Simulation summary

ωB97M-V/SMD//B3LYP-D4 with no outer waters gives [Fe(C₂H₄NO₂)₂(H₂O)₂] (solvent: water) (octahedral, quintet, ligand bound by 2 amine N and 2 carboxyl O; ligand, in any protonation state: glycinate) an IAO charge on Fe of 1.39 e, a mean intrinsic atomic orbital charge per glycinate ligand of -0.77 e, a mean net charge per inner-sphere water molecule in the intrinsic atomic orbital basis of 0.08 e, an IAO charge on the most positive H of 0.429 e and a Fe spin population of 3.77.